We ran r2SCAN+rVV10 on PtRb$_{2}$I$_{5}$ in Cmmm and found that its mean Bader effective charge Q$_{B}$ of Rb is 0.85 e, its mean Bader effective charge Q$_{B}$ of Pt is 0.07 e and its mean Bader effective charge Q$_{B}$ of I is -0.35 e. When Nd5Ir2 in C2/c is calculated with r2SCAN, the mean Bader effective charge Q$_{B}$ of Nd is 0.99 e and the mean Bader effective charge Q$_{B}$ of Ir is -2.48 e. We ran r2SCAN on Ru$_{2}$YAs$_{2}$ in I4/mmm and found that its mean Bader effective charge Q$_{B}$ of Y is 1.76 e, its mean Bader effective charge Q$_{B}$ of Ru is -0.44 e and its mean Bader effective charge Q$_{B}$ of As is -0.44 e. When GaTaP$_{2}$O$_{12}$S in Cc is calculated with r2SCAN, the mean Bader effective charge Q$_{B}$ of Ga is 2.20 e, the mean Bader effective charge Q$_{B}$ of Ta is 3.15 e, the mean Bader effective charge Q$_{B}$ of P is 3.92 e, the mean Bader effective charge Q$_{B}$ of S is 4.17 e and the mean Bader effective charge Q$_{B}$ of O is -1.45 e. When Cu$_{5}$As in P-62m is calculated with r2SCAN, the mean Bader effective charge Q$_{B}$ of Cu is 0.08 e and the mean Bader effective charge Q$_{B}$ of As is -0.38 e. We ran r2SCAN on antiperovskite AlEr$_{3}$C and found that its mean Bader effective charge Q$_{B}$ of Er is 1.47 e, its mean Bader effective charge Q$_{B}$ of Al is -2.14 e and its mean Bader effective charge Q$_{B}$ of C is -2.27 e. We ran r2SCAN on Cr$_{4}$Ta$_{2}$Ge$_{3}$C$_{3}$ in C2/c and found that its mean Bader effective charge Q$_{B}$ of Ta is 1.63 e, its mean Bader effective charge Q$_{B}$ of Cr is 1.03 e, its mean Bader effective charge Q$_{B}$ of Ge is -0.73 e and its mean Bader effective charge Q$_{B}$ of C is -1.72 e. We ran r2SCAN on Zr$_{5}$YO$_{12}$ in P1 and found that its mean Bader effective charge Q$_{B}$ of Y is 2.27 e, its mean Bader effective charge Q$_{B}$ of Zr is 2.69 e and its mean Bader effective charge Q$_{B}$ of O is -1.31 e. We ran r2SCAN+rVV10 on Mo$_{3}$S$_{7}$Cl$_{4}$ in P2$_{1}$/c and found that its mean Bader effective charge Q$_{B}$ of Mo is 1.43 e, its mean Bader effective charge Q$_{B}$ of S is -0.28 e and its mean Bader effective charge Q$_{B}$ of Cl is -0.58 e. We ran r2SCAN+rVV10 on C$_{18}$H$_{10}$N$_{4}$O$_{4}$Zn in P-1 and found that its mean Bader effective charge Q$_{B}$ of Zn is 1.34 e, its mean Bader effective charge Q$_{B}$ of C is 0.43 e, its mean Bader effective charge Q$_{B}$ of O is -1.26 e, its mean Bader effective charge Q$_{B}$ of N is -1.30 e and its mean Bader effective charge Q$_{B}$ of H is 0.11 e. When Mg5Zr7 in Cm is calculated with r2SCAN, the mean Bader effective charge Q$_{B}$ of Mg is 0.92 e and the mean Bader effective charge Q$_{B}$ of Zr is -0.64 e. When AlRhCoY$_{2}$ in Imm2 is calculated with r2SCAN, the mean Bader effective charge Q$_{B}$ of Y is 1.56 e, the mean Bader effective charge Q$_{B}$ of Co is -1.78 e, the mean Bader effective charge Q$_{B}$ of Rh is -2.28 e and the mean Bader effective charge Q$_{B}$ of Al is 0.94 e.